crystal; symmetry; theory; result
HfTa5Nb6; Immm; r2SCAN meta-GGA; "C11 233 GPa; C12 143 GPa; C13 151 GPa; C22 240 GPa; C23 141 GPa; C33 240 GPa"
PuP4O12; P-1, triclinic; r2SCAN meta-GGA; "minimum phosphorus–oxygen bond distance d_min 1.48 Å; minimum plutonium–oxygen bond distance d_min 2.29 Å"
C3H6Br2Cu2N6; P2_1/m, monoclinic; r2SCAN+rVV10; "dE_g/dP 115 meV/GPa; computed slope of Eg versus the natural logarithm of volume -2.26 eV; computed volume deformation potential of the minimum direct band gap -2.26 eV; bulk modulus 19.6 GPa"
TiK2I4Cl2; C2/m, monoclinic; HSE06 hybrid DFT; computed band gap 1.72 eV
Sn2PdRuNb2; I-42d, tetragonal; r2SCAN meta-GGA; "occupation n_4d per Nb atom 4.1; Nb 4d-band center vs. VBM (occupied states) -1.85 eV; occupation n_4d per Ru atom 7.4; Ru 4d-band center vs. VBM (occupied states) -2.24 eV; occupation n_4d per Pd atom 9.1; Pd 4d-band center vs. VBM (occupied states) -4.01 eV"
La2CoAl4Ge2; I4/mmm; r2SCAN meta-GGA; "occupation n_3p per Al atom 2.0; Al 3p-band center vs. EF (occupied states) -3.74 eV; occupation n_4s per Ge atom 1.3; Ge 4s-band center vs. EF (occupied states) -8.60 eV; occupation n_4p per Ge atom 2.8; Ge 4p-band center vs. EF (occupied states) -2.79 eV"
CuPt8Y3; R3m, rhombohedral; r2SCAN meta-GGA; "dNN(Pt–Pt) 2.65 Å; minimum platinum–copper bond distance d_min 2.80 Å; minimum yttrium–platinum bond distance d_min 2.96 Å"
Pt6Ba2AsP; R-3m, rhombohedral; r2SCAN meta-GGA; "C11 181 GPa; C12 98.3 GPa; C13 101 GPa; C33 162 GPa; C44 29.7 GPa; C14 -8.2 GPa"